Calculated properties

amorphous InGaZnO4, O atom (bonded to 3 In and 1 Ga; 2.65 Å from the defect) at an O vacancy holding one H (charge +1; as H on metal; the missing O was bonded to 2 In and 1 Zn; nearest metals In at 2.0 Å, In at 2.2 Å, Zn at 2.6 Å, Ga at 3.4 Å and Ga at 3.6 Å)
functional: LAK on r2SCAN geometries
remark: such values missed their lab check; a learned potential made the glass; includes a lasting rearrangement of the glass
¹⁷O quadrupole coupling constant (C_Q): -1.95 MHz

gaseous SeCl(NH2)⁺, doublet, cation of: amidochloroselenium
functional: ωB97X-D3(BJ)
interatomic distance d(Se-Cl): 2.078 Å
interatomic distance d(Se-N): 1.749 Å
bond angle ∠(Cl–Se–N): 99 degrees

nickel monoaluminide (Pm-3m, #221), tantalum on an aluminum site at an antiphase domain boundary lying on (112), one half-crystal displaced by 1/2[11-1] relative to the other
functional: RPBE on r2SCAN geometries
remark: not checked against measurements
segregation energy at the site closest to the fault plane (negative = bound): -0.309 eV

organosilicate glass (SiCOH) with two methyl groups to three Si (modelled as Si27C18O45H54), reaction Si-O + NH3 → Si-NH2 + H-O of one molecule with one Si-O bond, mean over 3 typical bonds
functional: r2SCAN on r2SCAN+rVV10 geometries
remark: barely checked against measurements; the glass is a bond-switching model; probably about 0.2 eV too low, to judge by coupled cluster on molecules
energy of the transition state with respect to the separated reactants (free molecule and glass): 1.88 eV
reaction barrier measured from the molecule's most stable state beside the bond: 1.94 eV

SiH2I_ads on molybdenum (110)
functional: rev-vdW-DF2
remark: this method missed its lab check; some starts fell apart, so it may be short-lived
E_f [SiH4(g)/HI(g)/H2(g) reference]: -2.98 eV

OH-terminated amorphous TiO2 (4.1 OH nm⁻²), reaction Hf(OiPr)4 → Hf(OiPr)3* + OiPr* (Hf(OiPr)4 = tetraisopropoxohafnium), supercell area of 1.46 nm²
functional: r2SCAN+rVV10
remark: not checked against measurements; one patch of a glass that a learned potential made
final-state energy with products adsorbed, relative to reactants at infinite separation: -2.34 eV

gas-phase dissociation Ge(OEt)2⁺ (rearranged) → Ge(OEt) + OEt⁺ (rearranged)
functional: ωB97M-V//ωB97X-D3(BJ)
remark: not checked against measurements
dissociation energy at 0 K: 1.61 eV

Pd3Be (Cmcm, #63), relaxed using the r2SCAN functional, a the shortest axis and b the longest
functional: LAK + Boltzmann transport with a constant relaxation time
remark: the same calculation in r2SCAN missed its lab check on Hall coefficients for a constant mean free path
295 K ordinary Hall coeff. (low field, B along a, − for electrons, + for holes): -1.89 ×10⁻¹⁰ m³/C
ordinary low-field Hall coefficient R_H for B ∥ b at 295 K (negative for electrons): -2.16 ×10⁻¹⁰ m³/C
ordinary weak-field Hall coefficient at 295 K with the field along the c axis (negative for electron-like carriers): -1.57 ×10⁻¹⁰ m³/C
ordinary R_H at 295 K (low-field limit, directional average, negative if electron-like): -1.88 ×10⁻¹⁰ m³/C